Q: What does r2SCAN give for HfZr3O8 (I-42m) (remark: doubtful: it includes the strain energy of another functional's geometry)?
A: The energy of mixing from HfO2 and ZrO2 in the P42/nmc structure is 0.805 meV/atom.

Q: What does PBEsol give for ordered Hf$_{0.5}$Zr$_{0.5}$O$_2$ (No. 88)?
A: The energy of mixing from HfO2 and ZrO2 in the P42/nmc structure is 0.761 meV/atom and the highest zone-centre vibration of the computed cell is 694.4 cm⁻¹.